First-principles data

Q: What does r2SCAN with semicore states give for an In atom (bonded to 6 O at 2.15 to 2.20 Å) in amorphous In-Ga oxide (In:Ga = 2:1) (defect-free, quenched sample 6) (remark: such values missed their lab check, which had only other elements; a learned potential made the glass; the sign means little, as η is near 1)?
A: The C_Q(¹¹⁵In) is -74 MHz.

Task: estimate the HSE06-D3(BJ)//r2SCAN+rVV10 with a ωB97M-V cluster correction result for the reaction O-Al(NMe2)2* + NH3 → O-Al(NH2)(NMe2)* + HNMe2 (co-reactant's ligand exchange; following O-H* + Al(NMe2)3 → O-Al(NMe2)2* + HNMe2; the grafted Al is bonded to one O and one OH of the surface) on SiO2(101) (α-cristobalite, 4.9 single silanols/nm²) (1.63 nm² supercell) (remark: r2SCAN+rVV10 missed its lab check on barriers; a higher saddle may lie on the way; the path ends above the lowest product, and the step's own rise may be far lower; the saddle covers only a later part of the step).
Answer: overall kinetic barrier (largest E_later − E_earlier over all pairs of states, counting desorption) 1.90 eV